Simulation summary

crystal & space group & system & method & energy relative to the unstrained cell [meV/atom] & mean in-plane stress, positive in tension [GPa] \\
\hline
MgMoN$_{2}$ & P6$_{3}$/mmc & (0001) in-plane biaxial strain of +1% & DFT-PBE & 3.923 & 6.159 \\